HCOOH adsorbed on Ru(10-15) precovered with 1.2 dmbd per nm², 1.69 nm² cell, dmbd: 2,3-dimethylbutadiene | RPBE//rev-vdW-DF2 (remark: the same calculation in rev-vdW-DF2 missed its lab check on clean surfaces; an adsorbed state may be short-lived) | energy of adsorption (negative = exothermic) -0.48 eV
TaF5 adsorbed on Al-terminated Al3Ta(110) precovered with 17.9 Ta per nm², 1.4 nm² cell | r2SCAN+rVV10//rev-vdW-DF2 (remark: the same calculation in rev-vdW-DF2 missed its lab check on clean surfaces; an adsorbed state may be short-lived; it may split as it lands) | energy of adsorption (negative = exothermic) -5.45 eV | change in adsorption energy relative to the clean surface (positive = weaker binding) -2.88 eV
MgCp2 adsorbed on Si(100)-(2×1), with one F on each dimer atom, molecular adsorption, coverage 0.85 nm⁻² | HSE06-D3//r2SCAN+rVV10 (remark: not checked against measurements) | adsorption energy, defined as E(adsorbate/surface) − E(surface) − E(free adsorbate) -0.39 eV
SiCl4 adsorbed on Si-terminated Mo3Si(110) precovered with 8.9 O per nm², 1.35 nm² cell | rev-vdW-DF2 (remark: this method missed its lab check on clean surfaces; the layer has a lower arrangement that the search missed) | energy of adsorption (negative = exothermic) -0.46 eV | change in adsorption energy relative to the clean surface (positive = weaker binding) -0.03 eV
SiH2(NHtBu)2 adsorbed on bare Pt(111), molecular adsorption, coverage 0.60 nm⁻² | vdW-DF2 (remark: the same calculation in r2SCAN+rVV10 missed its lab check; at best metastable, as a reacted form is lower in r2SCAN+rVV10) | adsorption energy, defined as E(adsorbate/surface) − E(surface) − E(free adsorbate) -0.68 eV
CH$_2$CHCHCH$_2$ adsorbed on the Rh (100) facet | optB88-vdW//rev-vdW-DF2 (remark: the same calculation in rev-vdW-DF2 missed its lab check) | energy of adsorption (negative = exothermic) -2.64 eV | formation energy (reference species: CH$_4$(g), H$_2$(g)) 2.06 eV
Si$_3$H$_8$ adsorbed on Co/Si-terminated CoSi(100) precovered with 1.9 ethylcyclopentadienyl groups per square nanometre, lateral cell area: 1.56 nm² | RPBE//rev-vdW-DF2 (remark: the same calculation in rev-vdW-DF2 missed its lab check on clean surfaces; it may split as it lands) | energy of adsorption (negative = exothermic) -1.25 eV
atomic I adsorbed on Ni/Si-terminated NiSi(111) precovered with 1.7 CH2CHCH2 per nm², 1.16 nm² cell | r2SCAN+rVV10//rev-vdW-DF2 (remark: the same calculation in rev-vdW-DF2 missed its lab check on clean surfaces) | energy of adsorption (negative = exothermic) -3.01 eV | change in adsorption energy relative to the clean surface (positive = weaker binding) -0.10 eV
Br$_2$(ads) on bare monoclinic-phase HfO$_2$($\bar{1}$11), molecular adsorption, coverage 0.76 nm⁻² | r2SCAN+rVV10 (remark: not checked against measurements; at best metastable, as a reacted form is lower in r2SCAN+rVV10) | adsorption energy, defined as E(adsorbate/surface) − E(surface) − E(free adsorbate) -0.90 eV
SiH(NMe2)3 adsorbed on fluorinated bixbyite In2O3(111), with 3.4 bridging F per nm², coverage 0.56 per nm², intact | HSE06-D3//r2SCAN+rVV10 (remark: not checked against measurements; at best metastable, as a reacted form is lower in r2SCAN+rVV10; a bond of the surface opens) | adsorption energy, defined as E(adsorbate/surface) − E(surface) − E(free adsorbate) -1.86 eV
CoCl$_2$ adsorbed on the mixed aluminum/cobalt-terminated (110) face of CoAl already carrying 14.3 aluminum adatoms per square nanometer, lateral cell area: 0.91 nm² | r2SCAN+rVV10//rev-vdW-DF2 (remark: the same calculation in rev-vdW-DF2 missed its lab check on clean surfaces; an adsorbed state may be short-lived; it may split as it lands; the slab's lower magnetic state isn't used) | energy of adsorption (negative = exothermic) -3.81 eV
adsorbed N atom on the bare (100) surface of TaC, 0.78/nm² coverage | vdW-DF2 (remark: the same calculation in r2SCAN+rVV10 missed its lab check) | adsorption energy, defined as E(adsorbate/surface) − E(surface) − E(free adsorbate) -5.24 eV | adsorption energy using one-half the total energy of free N$_2$ as the zero -0.12 eV
acetylacetonate complex Al(acac)Cl$_2$ adsorbed on the Al-terminated (100) surface of NiAl, acac: acetylacetonate | RPBE//rev-vdW-DF2 (remark: the same calculation in rev-vdW-DF2 missed its lab check; an adsorbate has partly split) | energy of adsorption (negative = exothermic) -1.57 eV | formation energy referenced to solid Al and gas-phase CH$_4$, H$_2$O, HCl and H$_2$ 0.67 eV
BF$_3$ on the (101) surface of α-cristobalite SiO$_2$ carrying 4.9 F atoms per nm², molecular adsorption, coverage 0.61 nm⁻² | rev-vdW-DF2//r2SCAN+rVV10 (remark: not checked against measurements) | adsorption energy, defined as E(adsorbate/surface) − E(surface) − E(free adsorbate) -0.19 eV
SiCl$_4$* on Si-terminated tetragonal MoSi$_2$(112) with Cl* preadsorbed at 8.1 nm⁻², lateral cell area: 1.24 nm² | r2SCAN+rVV10//rev-vdW-DF2 (remark: the same calculation in rev-vdW-DF2 missed its lab check on clean surfaces; the surface itself rearranges; the layer has a lower arrangement that the search missed; may include a further rebuilding of the surface) | energy of adsorption (negative = exothermic) -0.37 eV | change in adsorption energy relative to the clean surface (positive = weaker binding) 0.06 eV
SiHMe3 adsorbed on fluorinated rutile SnO2(110), with 4.7 terminal F and 4.7 bridging F per nm², molecular adsorption, coverage 0.78 nm⁻² | RPBE-D3//r2SCAN+rVV10 (remark: not checked against measurements; depends on the slab's thickness; at best metastable, as a reacted form is lower in r2SCAN+rVV10) | adsorption energy, defined as E(adsorbate/surface) − E(surface) − E(free adsorbate) -0.34 eV
ZrCl$_4$ on clean anatase TiO$_2$(001), molecular adsorption, coverage 0.78 nm⁻² | RPBE-D3//r2SCAN+rVV10 (remark: not checked against measurements; the real surface's reconstruction is left out; the surface is metastable, as it has a lower form; a bond of the surface opens) | adsorption energy, defined as E(adsorbate/surface) − E(surface) − E(free adsorbate) -2.94 eV
pyridine adsorbed on hydroxylated α-Al2O3(0001), with 5.1 terminal OH and 5.1 bridging OH per nm², molecular adsorption, coverage 0.73 nm⁻² | ωB97M-V//r2SCAN+rVV10 (remark: not checked against measurements; a bond of the surface opens) | adsorption energy, defined as E(adsorbate/surface) − E(surface) − E(free adsorbate) -1.40 eV
Hdmap adsorbed on Al/Cu-terminated θ-CuAl2(101), Hdmap: 1-dimethylamino-2-propanol | RPBE//rev-vdW-DF2 (remark: the same calculation in rev-vdW-DF2 missed its lab check) | energy of adsorption (negative = exothermic) -0.16 eV | E$_f$ (vs. CH$_4$(g), H$_2$O(g), NH$_3$(g), H$_2$(g)) 5.47 eV
N2H4 adsorbed on Mo(321) precovered with 1.2 PhEt per nm², 1.67 nm² cell, PhEt: ethylbenzene | RPBE//rev-vdW-DF2 (remark: the same calculation in rev-vdW-DF2 missed its lab check on clean surfaces) | energy of adsorption (negative = exothermic) -0.81 eV
N$_2$H$_4$ on CH$_2$CHCH$_2$/Ir(211) at a precoverage of 1.8 CH$_2$CHCH$_2$/nm², lateral cell area: 1.09 nm² | r2SCAN+rVV10//rev-vdW-DF2 (remark: the same calculation in rev-vdW-DF2 missed its lab check on clean surfaces) | energy of adsorption (negative = exothermic) -1.80 eV | change in adsorption energy relative to the clean surface (positive = weaker binding) 0.54 eV
Cu(hfac)(vtms) adsorbed on Al/Cu-terminated η2-CuAl(001) (axes b < c < a), hfac: hexafluoroacetylacetonate, vtms: vinyltrimethylsilane, SiC5H12 | optB88-vdW//rev-vdW-DF2 (remark: the same calculation in rev-vdW-DF2 missed its lab check) | energy of adsorption (negative = exothermic) -4.07 eV | formation energy w.r.t. solid Cu and CH$_4$, SiH$_4$, H$_2$O, HF and H$_2$ gases 8.48 eV
ZrCp(NMe2)3 adsorbed on GaN(0001), with NH2 on three in four of the top Ga atoms and NH3 on the rest, molecular adsorption, coverage 0.95 nm⁻² | RPBE-D3//r2SCAN+rVV10 (remark: not checked against measurements; the slab has an unscreened polarization field) | adsorption energy, defined as E(adsorbate/surface) − E(surface) − E(free adsorbate) -0.75 eV
H$_2$O adsorbate on the RhAl(110) slab with mixed Al–Rh termination and a pre-existing O adlayer of 8.9 atoms/nm², lateral cell area: 1.01 nm² | optB88-vdW//rev-vdW-DF2 (remark: the same calculation in rev-vdW-DF2 missed its lab check on clean surfaces; the surface itself rearranges; may include a further rebuilding of the surface) | energy of adsorption (negative = exothermic) -1.35 eV | change in adsorption energy relative to the clean surface (positive = weaker binding) -0.80 eV